Calculated properties

| Crystal | Case | Functional | Bader net charge Q$_{ads}$ [e] | Δφ on adsorption [eV] | Highest-frequency harmonic mode of the adsorbate [cm-1] |
|---|---|---|---|---|---|
| CH$_{3}$CHI adsorbed on the (0001) surface of Ru precovered with 3.1 Me-amd per nm² | 1.59 nm² cell, Me-amd: N,N'-dimethylacetamidinate | rev-vdW-DF2 | -0.28 | 0.19 | 2998 |